Simulation summary

formula, space group, theory, density [g/cm³], cohesive energy [eV/atom]
Gd3Au5O12, No. 2, r2SCAN meta-GGA, 10.21, 4.73
KAuS, Cmcm, r²SCAN+rVV10, 5.02, 3.37